| Formula | System | Method | Remark | Result |
|---|---|---|---|---|
| unsupported (011) nanosheet comprising 8 cationic layers of m-ZrO2 (P21/c) | with 3 adsorbed H2O per face in a 38 Å² surface unit cell | r2SCAN+rVV10 | not checked against measurements | mean cation–O bond length for 3-coordinate O at the surface 2.09 Å; Bader partial charge averaged over surface oxygen atoms bridging 3 cations -1.30 e; average metal–OH bond length of surface μ_1-OH 2.11 Å; average Bader charge of surface OH bonded to 1 cation -0.70 e; ⟨M–OH⟩ bond length for surface OH shared by 2 metal centers 2.17 Å; average Bader charge on surface OH groups coordinated to 2 metal atoms -0.70 e |
| vacuum-separated Hf0.5Zr0.5O2 (011) slab containing 8 cation planes and constructed from the non-centrosymmetric orthorhombic structure (space group Pca2_1) | polar along c, Hf and Zr ordered in alternate layers, after adsorption of 2 H2O on each face of the 37 Å² cell | r2SCAN+rVV10 | not checked against measurements; it may have no barrier to the lower form; only metastable | mean bond length of oxygen with 3 cation neighbours on the positively polarised face 2.11 Å; mean Bader charge of 3-coordinate oxygen at the positively polarised face -1.31 e; avg. OH–cation bond length (OH bound to 1 cation, positive polar face) 2.07 Å; average QTAIM charge of OH with 1 cation neighbor at the surface with positive polarization charge -0.70 e; mean metal–OH distance for OH bonded to 2 metal atoms at the positive polar face 2.21 Å; Bader charge averaged over OH species bonded to 2 cations at the surface with positive bound charge -0.72 e |
| unsupported 8-cation-layer HfO2 (101) slab cleaved from the tetragonal P42/nmc phase | 4 O removed from each face of the 45 Å² slab cell with 2 F added for each one, indexed using cell edges of 3.6, 3.6 and 5.2 Å | r2SCAN+rVV10 | not checked against measurements; it may have no barrier to the lower form; only metastable | average metal–oxygen bond distance for O bonded to 3 cations on the side with the higher vacuum level 2.07 Å; average Bader charge of O bonded to 3 cations at the surface with the higher vacuum level -1.28 e; average metal–oxygen bond distance for O bonded to 4 cations on the side with the higher vacuum level 2.23 Å; average Bader charge of O bonded to 4 cations at the surface with the higher vacuum level -1.32 e |